formula & space group & method & remark & energy of mixing ΔE$_{mix}$ (reference states: TaVGe and TaVSi, both in space group P$\bar{6}$2m) [meV/atom] \\
\hline
Ta3V3Si2Ge & P-6 & PBEsol+SOC & doubtful: it includes the strain energy of another functional's geometry & -11.84 \\